Calculated properties

Compound; Space group; System; Theory; Remark; Result
Mn2FeCoN4; I-4; Cu substituting for Co, 1 in 4; DFT (LDA); -; electronic density of states near the Fermi level (within about 0.4 eV) 0.776 states/eV per atom
CuPd2Co3Se8; R3m, no. 160; -; DFT (LDA); -; electronic density of states near the Fermi level (within about 0.4 eV) 0.492 states/eV per atom
Ta2Hf3S5Se5; P3m1, no. 156; -; HSE06+D3(BJ); -; electronic density of states near the Fermi level (within about 0.4 eV) 0.265 states/eV per atom
ordered TiIn0.5Ga0.5; P4/mmm, no. 123; W incorporated on the Ti sublattice, 1 in every 16 substituted; r2SCAN+SOC; -; electronic density of states near the Fermi level (within about 0.4 eV) 0.630 states/eV per atom
Cu4Sr3As4; P-3m1, no. 164; -; HISS; -; electronic density of states near the Fermi level (within about 0.4 eV) 0.303 states/eV per atom
Sn3Pd2RuMg3; P-62m, no. 189; Ga incorporated on the Sn sublattice, 1 in every 9 substituted; TM; -; electronic density of states near the Fermi level (within about 0.4 eV) 0.421 states/eV per atom
ordered Mg0.5Cd0.5S0.75Te0.25; Cmmm, no. 65; neutral Te monovacancy, 32-atom host supercell; TPSS; -; electronic density of states near the Fermi level (within about 0.4 eV) 0.094 states/eV per atom
GaY2CaO; P4/mmm, no. 123; -; optB88-vdW; -; electronic density of states near the Fermi level (within about 0.4 eV) 0.430 states/eV per atom
K2NbCl6; P4/mnc; I substituting for Cl (1-fold site), 1 in 24; rMS-RPBEl; -; electronic density of states near the Fermi level (within about 0.4 eV) 0.818 states/eV per atom
Sc3S4; I4/mmm, no. 139; neutral Sc monovacancy (site 2 of 2), 35-atom host supercell; DFT-PBEsol; -; electronic density of states near the Fermi level (within about 0.4 eV) 0.167 states/eV per atom
In4Ag15Sb; P4/mmm, no. 123; neutral Ag monovacancy (site 4 of 6), 40-atom host supercell; r2SCAN+D4; -; electronic density of states near the Fermi level (within about 0.4 eV) 0.294 states/eV per atom
Ni2H; P-3m1, no. 164; -; AM05; -; "electronic density of states near the Fermi level (within about 0.4 eV) 1.526 states/eV per atom; DOS spin polarization near EF -8.12 %; maximum spin magnetic moment on a single atom 0.077 Bohr magnetons"
δ-Pd2Al3; P-3m1; Nb substituting for Pd, 1 in 18; DFT (LDA); -; electronic density of states near the Fermi level (within about 0.4 eV) 0.329 states/eV per atom
AgNiCa2C; P4/mmm, no. 123; neutral Ca monovacancy, 30-atom host supercell; HISS; -; electronic density of states near the Fermi level (within about 0.4 eV) 0.269 states/eV per atom
Ga3NiSr; I4mm, no. 107; Si incorporated on the Ga sublattice (6-fold site), dopant: Si, 6.67%; r2SCAN+rVV10; -; electronic density of states near the Fermi level (within about 0.4 eV) 0.455 states/eV per atom
SrSi2 (strontium disilicide); R-3m, no. 166; Eu incorporated on the Sr sublattice, 1 in every 8 substituted; PBEsol+U; -; "electronic density of states near the Fermi level (within about 0.4 eV) 0.222 states/eV per atom; DOS spin polarization near EF 2.50 %; net spin magnetization integrated over the cell 7.04 Bohr magnetons; maximum spin magnetic moment on a single atom 6.727 Bohr magnetons"
WTa5; Cmmm, no. 65; neutral Ta monovacancy (next to 12 Ta and 2 W), 24-atom host supercell; DFT-PBEsol; -; electronic density of states near the Fermi level (within about 0.4 eV) 1.093 states/eV per atom
HgPd5Se; P4/mmm, no. 123; neutral Pd monovacancy (12-fold site), 28-atom host supercell; r2SCAN+SOC; -; electronic density of states near the Fermi level (within about 0.4 eV) 0.392 states/eV per atom
RuV3; Fm-3m, no. 225; neutral Ru monovacancy, 32-atom host supercell; optB88-vdW; -; electronic density of states near the Fermi level (within about 0.4 eV) 0.930 states/eV per atom
Al2Zn4Ca; I4/mmm, no. 139; Cd incorporated on the Al sublattice, 1 in every 8 substituted; DFT-PBEsol; -; electronic density of states near the Fermi level (within about 0.4 eV) 0.365 states/eV per atom
Co2AlSi2; P-3m1; Be substituting for Si, 8.33% Be; hybrid DFT (HSE06); -; electronic density of states near the Fermi level (within about 0.4 eV) 0.290 states/eV per atom
Sn4Sc8S15N; I4/mmm, no. 139; -; DFT-PBEsol; doubtful: the average over energy may be far from the value at the Fermi level itself, and can even change the other way; electronic density of states near the Fermi level (within about 0.4 eV) 0.290 states/eV per atom
Al2Ir2Mn3Ti; P-4m2, no. 115; vanadium incorporated on the Ti sublattice, 1 in every 4 substituted; DFT (r2SCAN); doubtful; "electronic density of states near the Fermi level (within about 0.4 eV) 0.683 states/eV per atom; DOS spin polarization near EF -45.16 %; net spin magnetization integrated over the cell 36.88 Bohr magnetons; maximum spin magnetic moment on a single atom 3.453 Bohr magnetons"
Al6MoZr; P4/mmm, no. 123; neutral interstitial O, 32-atom host supercell; vdW-DF3-opt2; -; electronic density of states near the Fermi level (within about 0.4 eV) 0.396 states/eV per atom
Co3Ir3Mo2; P-6m2, no. 187; W incorporated on the Mo sublattice (site 1 of 2), 1 in every 6 substituted; DFT (r2SCAN); -; "electronic density of states near the Fermi level (within about 0.4 eV) 0.592 states/eV per atom; DOS spin polarization near EF -10.19 %; net spin magnetization integrated over the cell 10.9 Bohr magnetons; maximum spin magnetic moment on a single atom 1.474 Bohr magnetons"
BiMoO4; Pnc2, no. 30; -; hybrid DFT (HSE06); -; "electronic density of states near the Fermi level (within about 0.4 eV) 0.013 states/eV per atom; maximum spin magnetic moment on a single atom 0.555 Bohr magnetons"
Ta3B2; P4/mbm, no. 127; In incorporated on the Ta sublattice (12-fold site), 1 in every 18 substituted; HSE12s; -; electronic density of states near the Fermi level (within about 0.4 eV) 0.237 states/eV per atom
ZnCuScMg; F-43m, no. 216; neutral Zn-on-Cu antisite defect, 32-atom host supercell; vdW-DF2; -; electronic density of states near the Fermi level (within about 0.4 eV) 0.491 states/eV per atom
Cu4Pd8La; C2/m, no. 12; neutral Pd self-interstitial, 26-atom host supercell; OFR2; -; electronic density of states near the Fermi level (within about 0.4 eV) 0.697 states/eV per atom
Mg9LaY2; C2/m; -; HSEsol; -; electronic density of states near the Fermi level (within about 0.4 eV) 0.700 states/eV per atom
Cu4Au8Ba; C2/m, no. 12; neutral Au monovacancy (14-fold site), 26-atom host supercell; r2SCAN-L; -; electronic density of states near the Fermi level (within about 0.4 eV) 0.261 states/eV per atom
AgAuZrMg; F-43m, no. 216; neutral Zr monovacancy, 32-atom host supercell; DFT-PBEsol; -; electronic density of states near the Fermi level (within about 0.4 eV) 0.556 states/eV per atom